| formula | symmetry | system | method | remark | hole effective mass mh* harmonically averaged over directions [m₀] |
|---|---|---|---|---|---|
| monoclinic CaMgSn2P4O16 | #12 | - | DFT (r2SCAN) | doubtful | 2.152 |
| monoclinic WMoS3Se | #12 | free-standing 2D crystal, 2 layers | rVV10 | - | 1.314 |
| monoclinic ordered Rb0.4Na0.6Br | #12 | - | r²SCAN+D3(BJ)-ATM | - | 1.344 |
| monoclinic niobium tin oxide (Nb2SnO6) | #12 | - | DFT (r2SCAN) | - | 1.780 |
| BSe | Fmm2 | - | r²SCAN+D3(BJ) | - | 0.646 |
| monoclinic NaAg2Bi3ZrS8 | #12 | - | r²SCAN+rVV10 | - | 0.256 |
| cubic rubidium bismuth sulfide (Rb3BiS4) | #217 | - | DFT-PBEsol | - | 2.101 |
| BiSeI | P21/m | - | LAK | - | 1.690 |